With HSE, we obtain for the (11-20) surface of CaScPt2Ga2 (P-3m1) (6.6 Å film) a density of states within about 0.2 eV of the Fermi level of 0.719 states/eV per atom.
With HSE, we obtain for SrMgAu5 (I-4m2) (remark: doubtful: it includes the strain energy of another functional's geometry) an energy of formation of -0.53 eV/atom.